Task: estimate the DFT-HSE06 result for an O dangling bond (backed by one Si) with added F near the interface of SiO2 on the polar faces of 4H-SiC (3.3 Å from interface 1 on the amorphous SiO2 side, Si-face (0001) 4H-SiC/SiO2 interface) (remark: one site in one model; a metastable level; a lower structure may be missing; the passivant doesn't stay bonded at the defect; the defect moves or rebonds away from this site; a nearby site is lower; a lower state of another sort isn't counted; its depth differs with its charge; this method missed its lab check).
Answer: E_t − E_v (+1/0), 4H-SiC 1.43 eV and E_t − E_v (0/-1), 4H-SiC 1.26 eV